Computed values

N12 predicts that BaSrMo₂O₈ (barium strontium molybdenum oxide) in #6 has a cell volume per atom of 16.4 A^3/atom. MACE-MPA-0 (machine-learned potential) gives Cs₃Nb₂BiO₉ (cesium niobium bismuth oxide) in #164 a cell volume per atom of 15.8 A^3/atom. HSE06+D3(BJ) predicts that At₃BrN₄Sn₄ in #42 has a cell volume per atom of 23.2 A^3/atom. DFT-PBEsol predicts that Cs₂BeO₂ (cesium beryllium oxide) in #139 has a cell volume per atom of 23.4 A^3/atom.